We ran DD-PBE0 on HSE06 geometries on a P-on-Si substitution adjacent to an O-on-N substitution in β-Si₃N₄ in P6₃/m, #176 (charge -1, spin 1/2, on the N site with 3 Si at a mean 1.73 Å, about C1 symmetry, nucleus: N with 3 Si at 1.72 to 1.74 Å, 3.03 Å from the atom with the most spin) (remark: this charge is never the stable one) and found that its isotropic ¹⁴N hfcc is 4.74 MHz, its axial part b of the ¹⁴N hyperfine interaction (A∥ = a_iso + 2b) is 1.78 MHz, its ¹⁴N quadrupole coupling constant e²qQ/h is -2.46 MHz and its Voronoi atomic spin population ρ is 0.043 electrons.